Computed values

At the transition-state theory on optB88-vdW//r2SCAN+rVV10 (no better than guessing on published processes) level, the initial uptake of MoF6 after the inhibitor aniline (100 Pa; a full layer wherever it stays) on bare W(110) versus amorphous Si3N4 with 4.3 NH2 and 4.3 NH per nm² (precursor at 10 Pa) (remark: r2SCAN+rVV10 missed its lab check on sticking probabilities; first steps on ideal surfaces, not a film's selectivity; one patch of a glass that a learned potential made; the limits are for a further step that takes 1 s or no time; the slab has a lower form; this approach missed its lab check on selectivity; uptake on W(110) may be too high) shows a log10 uptake-rate ratio, W(110) over Si₃N₄, at 550 °C (lower bound) of 1.4 and an upper limit of the log10 uptake-rate ratio W(110)/Si₃N₄ at 550 °C of 2.4.